Ir3PtSn8 (space group Pm-3m) was studied in DFT-r2SCAN (remark: doubtful), where its density of states within about 0.4 eV of the Fermi level equals 0.318 states/eV per atom and its energy of mixing from PtSn2 and IrSn2 in the Fm-3m structure equals -24.32 meV/atom.
Within DFT-PBEsol, Ni2C (space group Pnnm) (remark: without LO-TO splitting) is found to have a top optical phonon of 687 cm-1.
Within DFT-r2SCAN, Cs4Ca2Te3S (space group Cm) is found to have a lattice constant a of 16.75 Å, a lattice constant b of 7.591 Å, a lattice constant c of 8.302 Å, a density of 3.594 g/cm³, a mean distance to the nearest neighbour of 3.191 Å and a β of the conventional cell of 116.0 °.
Within DFT-HSE06, CaY2InN (space group P4/mmm) is found to have a density of states within about 0.2 eV of the Fermi level of 0.090 states/eV per atom, a shear modulus (Hill average) of 67.00 GPa, a Young's modulus (Hill average) of 157.1 GPa, an elastic constant C11 of 167.8 GPa, an elastic constant C12 of 51.43 GPa and an elastic constant C13 of 34.53 GPa.
Within DFT-r2SCAN, Be2PN3 (space group Cmc21) (uniaxially strained by +1.5% along [001]) is found to have a calculated band gap of 5.5 eV.
Sr2CuO3 (space group Immm) ((010) plane strained biaxially by +2%) was studied in PBEsol+DMFT, where its largest lasting moment of a d shell in the paramagnet equals 0.172 μB, its largest instantaneous moment of a d shell equals 0.769 μB and its mass enhancement of the quasiparticles equals 1.749.
Within PET-OMAD-S (machine-learned potential), LaRh2B2N (space group I4/mmm) is found to have a shear modulus (Hill average) of 69.15 GPa, a Young's modulus (Hill average) of 184.9 GPa, an elastic constant C11 of 246.1 GPa, an elastic constant C12 of 154.9 GPa, an elastic constant C13 of 152.9 GPa and an elastic constant C33 of 293.4 GPa.
Within MEAM (force field), L12 FePd3 (space group Pm-3m) (+3% biaxial strain in the (110) plane) (remark: without LO-TO splitting) is found to have a top optical phonon of 201 cm-1.
Within MACE-MPA-0 (machine-learned potential), InAl2NP2 (space group I-4m2) (remark: without LO-TO splitting) is found to have a top optical phonon of 458 cm-1.
Within DFT-r2SCAN, PtS2 (space group Fd-3m) is found to have a calculated band gap of 1.5 eV. In the lab, PtS2 (P-3m1) shows a band gap of 0.95 eV.
FrRb3I4 (space group Cmmm) was studied in HSE06+BSE, where its refractive index at 589 nm with excitons equals 1.908.
BaSrH2N2 (space group Amm2) was studied in DFT-PBEsol (remark: doubtful), where its static permittivity equals 20.